According to MACE-MPA-0 (machine-learned potential), Ni3Zn (space group No. 123) has a lowest optical phonon at the zone centre (negative if imaginary) of 142.4 cm⁻¹. According to PET-OMAD-S (machine-learned potential), Cd3PbS3Te (space group No. 156) has a formation energy of -0.45 eV per atom.